Task: estimate the DFT-r2SCAN result for K4CaU3O12 [Im-3m].
Answer: most intense Raman peak 732 cm-1, area percentage of the strongest Raman peak 68, scattering efficiency of the most intense Raman band 500 ×10⁻⁹ per cm per sr, total Raman scattering efficiency S 730 ×10⁻⁹ per cm per sr and mean optical dielectric constant 4.12